{"formula": "substitutional Sb on a Si site at the C54 TiSi2(001)/bcc Ta(110) coincidence interface", "case": "most stable site, one solute atom per 1.18 nm², matched at 6:15 surface cells, rotated by 10.7°, Ta strained by 1.6% and 0.2%, with a the shortest axis and c the longest", "xc": "DFT-r2SCAN", "remark": "an idealized interface, with no sites tried inside the Ta", "d_min(Sb-Ti) at the Sb solute [angstrom]": 2.74, "d_min(Sb-Ta) at the Sb solute [angstrom]": 2.76, "d_min(Sb-Si) at the Sb solute [angstrom]": 2.87, "atoms-in-molecules (AIM) charge of the Sb solute atom [e]": -0.82, "antimony solute atomic volume from Voronoi analysis [Å^3]": 17.8}